First-principles data

When UCr2Al20 (Fd-3m) is calculated with r2SCAN, the 3p orbital population per Al atom (occupied states) is 2.1 and the mean energy of the filled aluminum 3p states measured from the Fermi level is -4.35 eV.
When SrAl3 (P63/mmc) is calculated with r2SCAN, the 3p orbital population per Al atom (occupied states) is 2.3 and the mean energy of the filled aluminum 3p states measured from the Fermi level is -2.59 eV.
When Ba2MgAu3Ga4 (P-4m2) is calculated with r2SCAN, the 4p orbital population per Ga atom (occupied states) is 2.6 and the mean energy of the filled gallium 4p states measured from the Fermi level is -2.38 eV.
When TaNb6Mo2 (C2/m) is calculated with r2SCAN, the 5d orbital population per Ta atom (occupied states) is 3.8, the mean energy of the filled tantalum 5d states measured from the Fermi level is -1.95 eV, the 4d orbital population per Nb atom (occupied states) is 4.2, the mean energy of the filled niobium 4d states measured from the Fermi level is -1.81 eV, the 4d orbital population per Mo atom (occupied states) is 5.3 and the mean energy of the filled molybdenum 4d states measured from the Fermi level is -1.92 eV.
We ran r2SCAN on Y3Ga2Sn3 (Cmcm) and found that its 5s orbital population per Sn atom (occupied states) is 1.3, its mean energy of the filled tin 5s states measured from the Fermi level is -7.66 eV, its 5p orbital population per Sn atom (occupied states) is 2.7 and its mean energy of the filled tin 5p states measured from the Fermi level is -2.98 eV.
We ran r2SCAN on ScAlGe2 (I4/mmm) and found that its 4p orbital population per Ge atom (occupied states) is 2.8 and its mean energy of the filled germanium 4p states measured from the Fermi level is -3.59 eV.
We ran r2SCAN+rVV10 on Sr3RhSb3 (C2/m) and found that its 4d orbital population per Rh atom (occupied states) is 8.6, its mean energy of the filled rhodium 4d states measured from the Fermi level is -2.22 eV, its 5s orbital population per Sb atom (occupied states) is 1.7, its mean energy of the filled antimony 5s states measured from the Fermi level is -9.12 eV, its 5p orbital population per Sb atom (occupied states) is 4.2 and its mean energy of the filled antimony 5p states measured from the Fermi level is -2.27 eV.
When LaMg2GaN (Cmcm) is calculated with r2SCAN, the 5d orbital population per La atom (occupied states) is 1.8, the mean energy of the filled lanthanum 5d states measured from the Fermi level is -2.65 eV, the 4f orbital population per La atom (occupied states) is 0.2, the mean energy of the filled lanthanum 4f states measured from the Fermi level is -1.94 eV, the 4s orbital population per Ga atom (occupied states) is 1.5 and the mean energy of the filled gallium 4s states measured from the Fermi level is -6.35 eV.